When tetragonal NbVO5 in P4/nmm, No. 129 is calculated with HSE06, the theoretical E_gap is 3.1 eV.
When hexagonal LaCuAs in P63/mmc, No. 194 is calculated with PBE, the theoretical E_gap is 0.0 eV.
When Mo3SeBr7 in P3m1 is calculated with r2SCAN+U+rVV10, the theoretical E_gap is 2.6 eV.
We ran r2SCAN on cubic Cs2TiTeO6 in Fm-3m, No. 225 and found that its theoretical E_gap is 1.1 eV.